{"formula": "monoclinic Na2Mn(SeO4)2·2H2O", "sg": "No. 14", "xc": "r2SCAN+U shifted to the HSE06 gap", "onset of direct absorption at 1 per μm [eV]": 4.89, "theoretical onset above band gap [eV]": 0.80, "onset of direct absorption at 10 per μm [eV]": 5.47, "direct absorption at 589 nm [per μm]": 0.00, "efficiency of an ideal solar cell 0.5 μm thick by direct absorption [%]": 0.0}
{"formula": "K6CuSi2O8", "sg": "P-1", "xc": "r2SCAN+U", "volume [Å³/atom]": 16.9}